Computed values

According to transition-state theory on ωB97M-V//r2SCAN+rVV10, bis(2,4-dimethylpentadienyl)ruthenium adsorbed on beta-Si3N4 (0001) with 6.0 OH and 6.0 NH groups per nm² (1.50 nm² cell, gas at 10 Pa) (remark: not checked against measurements; the slab has a lower form) has a log₁₀ of the equilibrium fractional surface coverage of the undissociated molecule at 250 °C, reactions excluded of -5.2.
At the ωB97M-V//ωB97X-D3(BJ) level, the gas-phase protolysis Mo(CH2CHCH2)Cp(CO)2 + HCOOH → Mo(HCOO)Cp(CO)2 + CH3CHCH2 shows an Eckart tunneling correction factor for the highest transition state at 100 °C of 1.1, an Eckart tunneling correction factor for the highest transition state at 200 °C of 1.1, an Eckart tunneling correction factor for the highest transition state at 300 °C of 1.1 and an Eckart tunneling correction factor for the highest transition state at 400 °C of 1.
At the ωB97M-V//ωB97X-D3(BJ) level, the gas-phase dissociation Ge2⁺ → Ge⁺ + Ge (parent molecule: digermanium) (remark: not checked against measurements; an atom's spin-orbit lowering may be too small) shows a 0 K dissociation energy of 2.70 eV.
According to DFT-HSE06, the V_C–As_C center in cubic carbon (C) in Fd-3m, cubic (charge +1, spin 1, about D3d symmetry, nucleus: C with 4 C at 1.53 to 1.55 Å, 2.44 Å from the atom with the most spin, mean of 12 alike) has a ¹³C Fermi contact term a of 3.54 MHz, an anisotropic ¹³C HFC A_aniso (A∥ = A_iso + 2A_aniso) of 1.42 MHz, a spin density integrated over the atom's Voronoi cell of 0.019 electrons, a net s-electron spin within the atom's projector augmented-wave sphere of 0.001 electrons and a spin-up minus spin-down p occupation in the atom's PAW sphere of 0.014 electrons.
According to DFT-r2SCAN, wurtzite Al0.83Sc0.17N with Y on 2.08% of the cation sites (stress-free, one quasi-random Al39Sc8YN48 cell) has an open-circuit longitudinal sound velocity along the c axis of 9.69 km s⁻¹.
At the LC-ωPBE-D3(BJ)/SMD//B3LYP-D4 with no outer waters level, the aqueous conversion of [Zn(C7H6N2)(OH)(H2O)2]⁺ (tetrahedral, singlet, ligand bound by 1 ring N, protonated at ring N) to [Zn(C7H6N2)(OH)(H2O)3]⁺ (trigonal bipyramidal, singlet, ligand bound by 1 ring N, protonated at ring N) (balanced by liquid water; ligand, in any protonation state: benzimidazole) (remark: not checked against measurements) shows a ΔG⦵ at 25 °C of 10.4 kJ/mol.
According to DFT-r2SCAN, an O atom (bonded to 1 In, 1 Ga and 2 Zn at 1.87 to 2.21 Å) in amorphous InGaZnO_x (In/Ga/Zn molar ratio 1/3/2) (defect-free, quenched sample 4) (remark: such values missed their lab check; a learned potential made the glass) has a ¹⁷O quadrupolar coupling constant C_Q of 2.57 MHz and a quadrupolar asymmetry of 0.78.
According to PBEsol on rescaled r2SCAN geometries, the C-N pair (interstitial C and interstitial N) in Cu in Fm-3m (108-site supercell, 4.38 Å apart, sharing no host neighbours, C beside 6 Cu, N beside 6 Cu) (remark: not checked against measurements; may not be converged with the k-mesh) has an E_b (positive if bound) of 0.009 eV.